Simulation summary

According to DFT (LDA), Fe5GaSn2 [Cmmm] has a total magnetic moment per atom of 1.13 μB/atom.
At the DFT (LDA) level, the MnIr4(110) surface [I4/m] (12.7 Å thin film) (remark: not the ground state) shows a total magnetic moment per atom of 0.53 μB/atom.
At the DFT-HSE06 level, the (110) surface of MnPd4Al5 [P4/mmm] (8.5 Å film) shows a total magnetic moment per atom of 0.38 μB/atom.
At the DFT-HSE06 level, the UHg2(10-10) surface [P6/mmm] (17.6 Å thin film) shows a total magnetic moment per atom of 1.15 μB/atom.
At the HISS level, a (110) film of MnPtCuAl (about 11 Å thick, with In for the outermost Al) shows a total magnetic moment per atom of 1.13 μB/atom.
According to DFT-PBEsol, the L10 CoNi(110) surface [P4/mmm] (6.9 Å thin film) has a total magnetic moment per atom of 1.19 μB/atom.
According to vdW-DF-cx, the Co2AgCu(11-20) surface [R3m] (7.8 Å thin film) has a total magnetic moment per atom of 0.85 μB/atom.
At the optB88-vdW level, the CoV(110) surface [Pm-3m] (6.1 Å thin film) shows a total magnetic moment per atom of 0.35 μB/atom.
According to DFT-HSE06, a (001) slab of Ni4ZnO5 (roughly 7 Å in thickness, a {110} face of the cubic parent, outermost nickel substituted with iron) has a total magnetic moment per atom of 1.20 μB/atom.
According to PBEsol+SOC, the (100) surface of Fe2PdNi2 [P4/mbm] (6.7 Å film) has a total magnetic moment per atom of 1.53 μB/atom.
At the DFT-PBEsol level, Fe2CoPt3 [Cmmm] shows a total magnetic moment per atom of 1.46 μB/atom.
At the PBEsol+SOC level, Tb2O2Te [I4/mmm] shows a total magnetic moment per atom of 2.37 μB/atom.